Task: estimate the DFT (LDA) result for orthorhombic (oIII, Pca2_1) ZrO2 with 3.12% of its oxygen sites left vacant without charge compensation (biaxially strained (0%) (111) film, Zr32O62 cell, single-domain reversal with O anions crossing the cation planes, through the Pbcm structure) (remark: the same calculation in r2SCAN+rVV10 missed its lab check; real films switch at far lower fields).
Answer: intrinsic coercive field for forward switching, from the steepest slope of the energy path 13.4 MV/cm and intrinsic coercive field from max. dE/dP along the path, backward switching 13.3 MV/cm

Task: estimate the LAK ΔSCF on r2SCAN geometries result for an O atom (of a hydroxyl; neighbours Ga at 1.98 Å (which has 3 O), Ga at 2.14 Å (5 O), In at 2.26 Å (5 O); H at 0.973 Å; 0.97 Å from the defect) at interstitial H (charge -1; as a hydroxyl; nearest metals Ga at 2.4 Å, Ga at 2.7 Å, Ga at 2.7 Å, Zn at 2.7 Å and Zn at 2.7 Å) in amorphous 1:3:2 indium-gallium-zinc oxide (remark: a learned potential made the glass; metals trap two of the electrons, and in HSE06 such forms are almost never as stable as charge +1; includes a lasting rearrangement of the glass; without the cell's charged background, about 0.2 eV higher per unit of positive charge).
Answer: oxygen 1s core-level binding energy minus its mean value in the film without defects 1.67 eV

Task: estimate the r2SCAN+rVV10//rev-vdW-DF2 result for the sublimation 1/2 In2(C4H11OSi)2(CH2SiMe3)4(s) → InC12H33OSi3(g) (C4H11OSi has SMILES C[Si](C)(C)C[O-], CH2SiMe3 has SMILES C[Si](C)(C)[CH2-]) (molecular crystal, space group P-1, 2 formula units per primitive cell, hypothetical packing copied from the Ga analogue) (remark: the same calculation in rev-vdW-DF2 missed its lab check on differences between like compounds).
Answer: static energy of sublimation ΔE_sub, phonons and molecular vibrations excluded 194.4 kJ/mol and solid-to-gas enthalpy change at 298 K 189.5 kJ/mol

Task: estimate the DFT-PBEsol result for the band of the Al-Cl stretch of Cl bonded to Al and Rh (one mode per cell) at the reacting site after the step AlCl3 → AlCl2* + Cl* on bare Rh(111) (1.0 nm² cell) (remark: such values missed their lab check in r2SCAN+rVV10; the product may have lower forms).
Answer: vibrational frequency in the harmonic approximation 360 cm^-1

Q: What does ωB97M-V/SMD//B3LYP-D4 with no outer waters give for the aqueous conversion of [Sc(C2O4)2(H2O)3]⁻ (pentagonal bipyramidal, singlet, ligand bound by 4 carboxyl O) to [Sc(C2O4)2(H2O)4]⁻ (dodecahedral, singlet, ligand bound by 4 carboxyl O) (balanced by liquid water; ligand, in any protonation state: oxalate) (remark: not checked against measurements)?
A: The ΔG°(25 °C) is 19.8 kJ/mol.

Task: estimate the DD-r2SCAN result for a defect pair of a substitutional carbon impurity at the arsenic site and an arsenic vacancy in ZB GaAs (total spin moment of 1 μB in the +1 charge state and 0 μB in the 0 charge state) (remark: one charge is never the lowest (negative U)).
Answer: (+/0) level relative to the valence band maximum 0.12 eV and (+/0) level's depth below the conduction band minimum 1.23 eV

Q: What does HSE06 on r2SCAN+rVV10 geometries give for a free-standing (100) slab of polar orthorhombic (Pca21) ZrO2 with 6 cation layers (polar axis along c, 4 H2O adsorbed on each surface per 26 Å² cell) (remark: not checked against measurements; the bare film is only metastable; some molecules are loosely bound and turn easily; sensitive to the arrangement of H)?
A: The IP − IP_bare (each from the bulk valence band edge and averaged over both faces) is -1.28 eV.

Task: estimate the RPBE//r2SCAN+rVV10 result for the reaction Cl(g) → Cl(surface) on Cl/Si(111), coverage 10.4 Cl nm⁻², adsorbed on the clean 2×2 adatom/rest-atom reconstruction (cell area 1.53 nm²) (remark: r2SCAN+rVV10 missed its lab check on metals; a rebuilt layer, which a real surface needn't reach).
Answer: average reaction energy from zero to this coverage -3.29 eV